When the reactant complex of the gas-phase protolysis Al(CH3CH(CH3)O)(CH3)2 + CH3C(O)OH → Al(CH3C(O)O)(CH3)2 + CH3CH(CH3)OH (spin multiplicity 1) is calculated with PBE0-D3(BJ)//ωB97X-D3(BJ) (remark: not checked against measurements), the enthalpy at 298 K relative to the separated reactants is -50.0 kJ/mol.
When an ordered monolayer of the carboxylic acid C13H26O2 (R-COOH → RCOO* + ½ H2, R = dodecyl) on clean Pt(111) (5 molecules/nm², 1 per cell) is calculated with rev-vdW-DF2 (remark: this kind of calculation missed its lab check; such changes were mostly too negative), the change in work function on coating is -2.20 eV.